DFT results

We ran PET-OMat-S (machine-learned potential) on tetragonal BaPdZn2Si (I4mm) and found that its single-crystal elastic constant C44 is 27.69 GPa, its isotropic Poisson ratio (VRH) is 0.334, its aggregate compressional wave velocity VP is 3.837 km/s, its shear sound speed (polycrystalline) is 1.918 km/s and its ΘD (elastic) is 231.1 K.
When rhombohedral K2LuTlI6 (R3) is calculated with r2SCAN meta-GGA, the crystal density is 4.336 g/cm3, the mean distance to the closest neighbouring atom is 3.139 angstrom, the length of lattice vector a is 8.578 angstrom, the c-axis length is 21.98 angstrom and the average nearest-neighbor distance at the 6-coordinate Lu site is 2.993 angstrom.
When trigonal Ga6PAs4Sb (P3m1) is calculated with DFT-LDA, the formation enthalpy is -0.27 eV per atom.
We ran r2SCAN meta-GGA on Ga3PAsSb (P3m1) and found that its formation enthalpy is -0.34 eV per atom.
We ran RPA@r2SCAN on hexagonal Ga2C (P63/mmc) and found that its formation enthalpy is 0.39 eV per atom.
We ran MACE-MPA-0+D3(BJ) (machine-learned potential) on rhombohedral ordered InP0.25As0.25Sb0.5 (R3m) and found that its lowest optical-branch frequency at the BZ center (negative for an imaginary mode) is 27.20 cm⁻¹.
When tetragonal Be2CuAlTe4 (I-42m) (1.5 GPa) is calculated with HSE06 hybrid DFT, the calculated smallest valence-to-conduction band gap at the same k-point is 2.434 eV.
When MgCdO2 (R-3m) is calculated with AFQMC, the cohesive energy is 4.137 eV per atom.
When Ge3Sb2SeTe5 (R3m) is calculated with r2SCAN+rVV10 (remark: without LO-TO splitting), the highest Γ-point phonon frequency is 200 cm⁻¹.
We ran r2SCAN+rVV10 on rhombohedral MgCdPd3Si (R3m) and found that its average DOS within approximately ±0.4 eV of the Fermi level is 0.259 states/eV per atom.
When tetragonal LaNaOS (P4/nmm) is calculated with optB88-vdW, the hole effective mass (harmonic mean over directions) is 0.786 m_e, the G_VRH is 34.34 GPa, the Young's modulus E in the Hill approximation is 87.18 GPa, the single-crystal elastic constant C11 is 131.8 GPa and the single-crystal elastic constant C12 is 34.21 GPa.
When monoclinic ordered Ba0.5Sr0.5Au2AgZn2 (C2/m) (1.5 GPa) is calculated with HSE06 hybrid DFT, the calculated Eg is 0.00 eV.